{"compound": "CaMgGe", "space_group": "F-43m, No. 216", "method": "HSEsol", "calculated band gap [eV]": 1.1}
{"compound": "NaH3N3C3O3Cl", "space_group": "R3m", "system": "-2.25% biaxial strain in the (0001) plane", "method": "evGW@r²SCAN", "remark": "doubtful: the step to a band edge, which was taken from another method's bands, may not hold here", "calculated band gap [eV]": 9.4}
{"compound": "CoPb2I6", "space_group": "C2/m, No. 12", "method": "rVV10", "calculated band gap [eV]": 0.4}
{"compound": "chalcopyrite AgAlSe2", "system": "pressure: 2 GPa", "lab value": "AgAlSe2 (chalcopyrite, I-42d) at ambient pressure: band gap = 2.55 eV", "method": "r2SCAN", "calculated band gap [eV]": 1.9}